When a single Ru adatom on one layer of pseudomorphic Zn on Cu(100) is calculated with r2SCAN+rVV10 (remark: this method missed its lab check on metal adatoms; the adatom is metastable, as it's lower once it enters or rearranges the surface; the adatom is partly embedded, or the surface buckles under it; functionals disagree on its spin; the added element's arrangement is assumed), the adsorption energy from the free atom (negative if bound) is -4.432 eV.

When a single Au adatom on one layer of pseudomorphic Au on Ru(0001) is calculated with r2SCAN+rVV10 (remark: this method missed its lab check on metal adatoms; the added element's arrangement is assumed), the adsorption energy from the free atom (negative if bound) is -2.735 eV.

When one W adatom on strained Mo(110) (εxx = εyy = +3%) is calculated with r2SCAN+rVV10 (remark: this method missed its lab check on metal adatoms), the adsorption energy from the free atom (negative if bound) is -6.614 eV.

When a single Ru adatom on one pseudomorphic layer of Au grown on W(110) is calculated with r2SCAN+rVV10 (remark: this method missed its lab check on metal adatoms; the added element's arrangement is assumed), the adsorption energy from the free atom (negative if bound) is -3.616 eV.